Calculated properties

dissociation of adsorbed CH₃CH(CH₃)CHC(CH₃)CH₃ into adsorbed CH₃C(CH₃)CHC(CH₃)CH₃ and H on Ru(101̄1) by harmonic transition-state theory on r²SCAN+rVV10//rev-vdW-DF2 (remark: the same calculation in rev-vdW-DF2 missed its lab check on barriers) -> log10(k1/s⁻¹), forward step, T = 200 °C 12.1, log10(k1/s⁻¹), forward step, T = 300 °C 12.2, log10(k1/s⁻¹), forward step, T = 400 °C 12.3, log₁₀(k_−1/s⁻¹), reverse step, per site with θ = 1 for each reacting adsorbate, T = 300 °C 5.5, log10 of the reactive sticking probability at 300 °C 0.0
the reaction CH3OH* → CH2OH* + H* on Mo(110) precovered with 6.2 Br per nm², 1.12 nm² cell by harmonic transition-state theory on optB88-vdW//rev-vdW-DF2 (remark: the same calculation in rev-vdW-DF2 missed its lab check on clean surfaces' barriers) -> log10(k1/s⁻¹), forward step, T = 200 °C 1.8, log10(k1/s⁻¹), forward step, T = 300 °C 3.6, log10(k1/s⁻¹), forward step, T = 400 °C 4.9, log₁₀(k_−1/s⁻¹), reverse step, per site with θ = 1 for each reacting adsorbate, T = 300 °C 4.1
reaction Rh(acac)(CO)2* → Rh(CH3C(O)CHC(CH2)O)(CO)2* + H* on Rh(111) precovered with 10.2 Si per nm², 1.57 nm² cell, acac: acetylacetonate by harmonic transition-state theory on rev-vdW-DF2 (remark: this method missed its lab check on clean surfaces' barriers; may be too fast, as any rise to the separated fragments isn't counted) -> log10(k1/s⁻¹), forward step, T = 200 °C 2.7, log10(k1/s⁻¹), forward step, T = 300 °C 4.4, log10(k1/s⁻¹), forward step, T = 400 °C 5.6, log10 of the reactive sticking probability at 300 °C 0.0